Computed values

When α-Sr₂GeN₂ is calculated with DFT (r2SCAN), the mean Bader basin volume (Sr) is 18.0 Å³, the mean Bader basin volume (Ge) is 20.2 Å³ and the mean Bader basin volume (N) is 18.5 Å³.
We ran DFT (r2SCAN) on Sr3Pd2Zn2P4 (P-3m1) and found that its mean Bader basin volume (Sr) is 18.5 Å³, its mean Bader basin volume (Pd) is 22.7 Å³, its mean Bader basin volume (Zn) is 14.7 Å³ and its mean Bader basin volume (P) is 26.2 Å³.
We ran DFT (r2SCAN) on Rh₂In₅ (C2/m) and found that its mean Bader basin volume (Rh) is 20.5 Å³ and its mean Bader basin volume (In) is 20.3 Å³.
We ran DFT (r2SCAN) on Fe₂MoAl (P4/mmm) and found that its mean Bader basin volume (Fe) is 14.5 Å³, its mean Bader basin volume (Mo) is 15.3 Å³ and its mean Bader basin volume (Al) is 8.5 Å³.
We ran r²SCAN+rVV10 on PtRu₂(NH₃)₁₀Cl₁₀ (C2/m) and found that its mean Bader basin volume (Pt) is 14.2 Å³, its mean Bader basin volume (Ru) is 13.1 Å³, its mean Bader basin volume (N) is 14.0 Å³, its mean Bader basin volume (H) is 3.4 Å³ and its mean Bader basin volume (Cl) is 29.1 Å³.
We ran DFT (r2SCAN) on VNiSi (Pnma) and found that its mean Bader basin volume (V) is 10.2 Å³, its mean Bader basin volume (Ni) is 12.7 Å³ and its mean Bader basin volume (Si) is 13.6 Å³.
When Ba₂Pd(AsO₄)₂ (C2/m) is calculated with DFT (r2SCAN), the mean Bader basin volume (Ba) is 25.2 Å³, the mean Bader basin volume (Pd) is 21.3 Å³, the mean Bader basin volume (As) is 8.0 Å³ and the mean Bader basin volume (O) is 16.3 Å³.
We ran DFT (r2SCAN) on Zr12PtIn3 (P4/mmm) and found that its mean Bader basin volume (Zr) is 19.4 Å³, its mean Bader basin volume (Pt) is 30.1 Å³ and its mean Bader basin volume (In) is 28.4 Å³.
When Na₂AgGdBr₆ (C2) is calculated with r²SCAN+rVV10, the mean Bader basin volume (Na) is 9.3 Å³, the mean Bader basin volume (Ag) is 20.4 Å³, the mean Bader basin volume (Gd) is 16.9 Å³ and the mean Bader basin volume (Br) is 39.3 Å³.
We ran r²SCAN+rVV10 on C₁₀H₁₈FNO₃ (P2₁) and found that its mean Bader basin volume (C) is 7.4 Å³, its mean Bader basin volume (H) is 6.3 Å³, its mean Bader basin volume (O) is 15.9 Å³, its mean Bader basin volume (N) is 10.8 Å³ and its mean Bader basin volume (F) is 15.5 Å³.
When GdPdSn (Pnma) is calculated with DFT (r2SCAN), the mean Bader basin volume (Gd) is 18.5 Å³, the mean Bader basin volume (Pd) is 23.9 Å³ and the mean Bader basin volume (Sn) is 25.0 Å³.
We ran r²SCAN+rVV10 on Cs₄Sb₂O₅ (Cm) and found that its mean Bader basin volume (Cs) is 35.4 Å³, its mean Bader basin volume (Sb) is 28.9 Å³ and its mean Bader basin volume (O) is 18.1 Å³.
We ran r²SCAN+rVV10 on CsTaVS₅ (P-1) and found that its mean Bader basin volume (Cs) is 36.2 Å³, its mean Bader basin volume (Ta) is 12.2 Å³, its mean Bader basin volume (V) is 9.6 Å³ and its mean Bader basin volume (S) is 29.4 Å³.
We ran DFT (r2SCAN) on CaNi2Al3 (P6/mmm) and found that its mean Bader basin volume (Ca) is 13.3 Å³, its mean Bader basin volume (Ni) is 23.1 Å³ and its mean Bader basin volume (Al) is 12.4 Å³.
We ran DFT (r2SCAN) on Sc₂IrGe (P2₁/m) and found that its mean Bader basin volume (Sc) is 11.0 Å³, its mean Bader basin volume (Ir) is 27.9 Å³ and its mean Bader basin volume (Ge) is 23.8 Å³.
We ran DFT (r2SCAN) on Ti₅Ta₂Nb (Fmm2) and found that its mean Bader basin volume (Ti) is 13.0 Å³, its mean Bader basin volume (Ta) is 25.9 Å³ and its mean Bader basin volume (Nb) is 23.0 Å³.
We ran DFT (r2SCAN) on K₇SrGd₂B₁₅O₃₀ (R32) and found that its mean Bader basin volume (K) is 21.0 Å³, its mean Bader basin volume (Sr) is 18.9 Å³, its mean Bader basin volume (Gd) is 15.0 Å³, its mean Bader basin volume (B) is 1.6 Å³ and its mean Bader basin volume (O) is 17.5 Å³.
When MnTiSe₃ (P2₁/m) is calculated with r²SCAN+rVV10, the mean Bader basin volume (Mn) is 11.9 Å³, the mean Bader basin volume (Ti) is 10.1 Å³ and the mean Bader basin volume (Se) is 29.0 Å³.
When BiCuSCl2 (Cmcm) is calculated with DFT (r2SCAN), the mean Bader basin volume (Bi) is 21.6 Å³, the mean Bader basin volume (Cu) is 13.8 Å³, the mean Bader basin volume (S) is 24.4 Å³ and the mean Bader basin volume (Cl) is 25.0 Å³.
When MgRhIn₂ (Cmcm) is calculated with DFT (r2SCAN), the mean Bader basin volume (Mg) is 7.2 Å³, the mean Bader basin volume (Rh) is 26.5 Å³ and the mean Bader basin volume (In) is 23.2 Å³.
We ran DFT (r2SCAN) on HgCrSeO₆ (C2) and found that its mean Bader basin volume (Hg) is 17.8 Å³, its mean Bader basin volume (Cr) is 6.8 Å³, its mean Bader basin volume (Se) is 6.5 Å³ and its mean Bader basin volume (O) is 12.3 Å³.
We ran DFT (r2SCAN) on P₂Te₃O₁₁ (P2₁/c) and found that its mean Bader basin volume (P) is 2.9 Å³, its mean Bader basin volume (Te) is 16.4 Å³ and its mean Bader basin volume (O) is 15.4 Å³.
When OsI2F2 (Cmmm) is calculated with r²SCAN+rVV10, the mean Bader basin volume (Os) is 15.7 Å³, the mean Bader basin volume (I) is 35.2 Å³ and the mean Bader basin volume (F) is 15.3 Å³.
We ran DFT (r2SCAN) on Ag2AuZn (I4/mmm) and found that its mean Bader basin volume (Ag) is 16.7 Å³, its mean Bader basin volume (Au) is 20.5 Å³ and its mean Bader basin volume (Zn) is 11.8 Å³.
We ran DFT (r2SCAN) on CoNiAs (P4/nmm) and found that its mean Bader basin volume (Co) is 11.2 Å³, its mean Bader basin volume (Ni) is 10.2 Å³ and its mean Bader basin volume (As) is 15.4 Å³.
We ran DFT (r2SCAN) on SrRh₄Sn₂ (P4₂/mnm) and found that its mean Bader basin volume (Sr) is 18.1 Å³, its mean Bader basin volume (Rh) is 18.9 Å³ and its mean Bader basin volume (Sn) is 20.1 Å³.
We ran DFT (r2SCAN) on Sr₄Ir₃C₅ (C2/m) and found that its mean Bader basin volume (Sr) is 18.9 Å³, its mean Bader basin volume (Ir) is 26.2 Å³ and its mean Bader basin volume (C) is 15.0 Å³.
We ran DFT (r2SCAN) on Ni₄As₃SeS₄ (R3) and found that its mean Bader basin volume (Ni) is 10.9 Å³, its mean Bader basin volume (As) is 17.6 Å³, its mean Bader basin volume (Se) is 19.0 Å³ and its mean Bader basin volume (S) is 18.1 Å³.
We ran DFT (r2SCAN) on VRuAs (Pnma) and found that its mean Bader basin volume (V) is 10.8 Å³, its mean Bader basin volume (Ru) is 16.7 Å³ and its mean Bader basin volume (As) is 16.2 Å³.
We ran DFT (r2SCAN) on Rb₄CdSi₂O₇ (P-1) and found that its mean Bader basin volume (Rb) is 26.4 Å³, its mean Bader basin volume (Cd) is 21.1 Å³, its mean Bader basin volume (Si) is 2.9 Å³ and its mean Bader basin volume (O) is 18.4 Å³.
We ran r²SCAN+U on NiInGaO₄ (Imma) and found that its mean Bader basin volume (Ni) is 8.8 Å³, its mean Bader basin volume (In) is 10.8 Å³, its mean Bader basin volume (Ga) is 9.1 Å³ and its mean Bader basin volume (O) is 12.5 Å³.
When Mn3Pd4Pt (Cmmm) is calculated with DFT (r2SCAN), the mean Bader basin volume (Mn) is 11.1 Å³, the mean Bader basin volume (Pd) is 16.8 Å³ and the mean Bader basin volume (Pt) is 18.4 Å³.